formula; space group; method; unscreened Drude plasma energy [eV]; smallest principal Drude plasma energy ħω_p [eV]; energy of the lowest plasmon mode [eV]; plasmonic quality factor −ε_1/ε_2 at 633 nm; absorptance averaged over the solar spectrum in the opaque limit [%]; visible light transmission (VLT) through a 10 nm film [%]
GaCu7Ca2; P-4m2, no. 115; DFT (r2SCAN); 5.54; 4.84; 11.23; 1.7; 24; 40